WC gives Zr2GeC MAX phase ((0001) in-plane biaxial strain of +2.25%, no out-of-plane cell relaxation) a DOS within ~0.2 eV of EF of 0.394 states/eV per atom. TASK predicts that In3Al2N2As3 (R3m) (on the lattice of In3Al2N2P3) has a DOS within ~0.2 eV of EF of 0.056 states/eV per atom. HSE gives the La-Pd-Ga compound LaPd2Ga (P63/mmc) a DOS within ~0.2 eV of EF of 0.375 states/eV per atom. TPSS gives epsilon-Cu3Sn (Pmmn) a DOS within ~0.2 eV of EF of 0.267 states/eV per atom. vdW-DF-C09 predicts that Sr2CuPd3P4 (strontium copper palladium phosphide) (P-4m2) (biaxially strained by -1.5% in the (001) plane) (remark: doubtful) has a DOS within ~0.2 eV of EF of 0.331 states/eV per atom. MS0 predicts that HfS2 (hafnium sulfide) (R-3m) (keeping the MoS2 lattice) has a DOS within ~0.2 eV of EF of 0.222 states/eV per atom and an avg. Fermi velocity vF of 5.458 10⁵ m/s. vdW-DF gives the Ca-Au-Ga compound CaAuGa6 (P4/mmm) (pressurized to 10 GPa) a DOS within ~0.2 eV of EF of 0.214 states/eV per atom. GGA-PBEsol predicts that the Zn-Cu compound Zn7Cu (Fmmm) (biaxially strained by -4.5% in the (010) plane) (remark: doubtful: the k-mesh, or the interpolation on it, may be too coarse) has a DOS within ~0.2 eV of EF of 0.267 states/eV per atom. HSE12 predicts that the Zr-Pd-Ni compound Zr4PdNi (I422) has a DOS within ~0.2 eV of EF of 0.601 states/eV per atom. GGA-PBEsol gives the Hf-Ni-Pd compound Hf8NiPd (P4/mmm) (uniaxially strained by -2% along [110]) a DOS within ~0.2 eV of EF of 1.018 states/eV per atom, an E_strain of 2.970 meV/atom and a uniaxial stress (tension positive) of -2.242 GPa. PBEsol+D3 gives HgHF (P4/nmm) a DOS within ~0.2 eV of EF of 0.166 states/eV per atom. LDA gives MnCoHfSi2 (manganese cobalt hafnium silicide) (I-4m2) a DOS within ~0.2 eV of EF of 0.715 states/eV per atom, a Voigt–Reuss–Hill shear modulus of 87.85 GPa, an isotropic Young's modulus in the Voigt–Reuss–Hill (VRH) scheme of 231.2 GPa, an elastic stiffness constant C11 of 290.3 GPa, an elastic stiffness constant C12 of 162.2 GPa and an elastic stiffness constant C13 of 168.7 GPa. AM05 gives the Mg-Pd-Cu compound MgPd3Cu2 (P-3m1) ((10-10) in-plane biaxial strain of +4.5%, no out-of-plane cell relaxation) a DOS within ~0.2 eV of EF of 0.232 states/eV per atom. MS1 predicts that ordered Sn0.5Si0.5As (I-42d) has a DOS within ~0.2 eV of EF of 0.085 states/eV per atom. PBEsol+SOC gives L10 IrV a DOS within ~0.2 eV of EF of 1.104 states/eV per atom. optB88-vdW predicts that Zr6CrAs2 (zirconium chromium arsenide) (P-62m) (pressurized to 10 GPa) has a DOS within ~0.2 eV of EF of 0.767 states/eV per atom.